| Formula | Case | Theory | Remark | Result |
|---|---|---|---|---|
| the reaction CH2CH* + O* → C2H2* + OH* on Rh(100) | - | harmonic transition-state theory on RPBE//rev-vdW-DF2 | a lower path, on which other bonds change too, may exist | log10 of the site-normalized forward rate constant in s⁻¹ at unit coverages, 200 °C 1.2; log10 of the site-normalized forward rate constant in s⁻¹ at unit coverages, 300 °C 3.3; log10 of the site-normalized forward rate constant in s⁻¹ at unit coverages, 400 °C 4.7; log10 of the reverse reaction rate per site in s⁻¹ at unit coverages and 300 °C -2.5 |
| the reaction Ru(dmbd)(CO)3* + O* → Ru(CO)3* + CH3C(CH2)C(CH3)CH2O* on Ru(10-15) precovered with 5.9 O per nm² | 1.69 nm² cell, dmbd: 2,3-dimethylbutadiene | harmonic transition-state theory on rev-vdW-DF2 | this method missed its lab check on clean surfaces' barriers; the layer rearranges into a higher form than its reference, and a lower one may exist; the search may have missed a lower arrangement of the layer; only an estimate, as no saddle converged; may be too fast, as any rise to the separated fragments isn't counted | log10 of the site-normalized forward rate constant in s⁻¹ at unit coverages, 200 °C -6.0; log10 of the site-normalized forward rate constant in s⁻¹ at unit coverages, 300 °C -2.0; log10 of the site-normalized forward rate constant in s⁻¹ at unit coverages, 400 °C 0.9 |
| reaction AlH3(N(CH3)3)* → AlH3* + N(CH3)3* on Ir(111) precovered with 3.1 acac per nm² | 1.61 nm² cell, acac: acetylacetonate | harmonic transition-state theory on optB88-vdW//rev-vdW-DF2 | the same calculation in rev-vdW-DF2 missed its lab check on clean surfaces' barriers; a bond is so stretched that an adsorbate may be little more than its pieces; the layer rearranges into a higher form than its reference, and a lower one may exist; an adsorbed state may be short-lived; it may split as it lands; the layer has a lower arrangement that the search missed; the barrier may be far too high, as the path may not begin at the reactant's lowest pose; the search may have missed a lower arrangement of the layer; only an estimate, as no saddle converged; may be too fast, as any rise to the separated fragments isn't counted | log10 k_fwd (s⁻¹) at 200 °C -1.0; log10 k_fwd (s⁻¹) at 300 °C 1.8; log10 k_fwd (s⁻¹) at 400 °C 3.7 |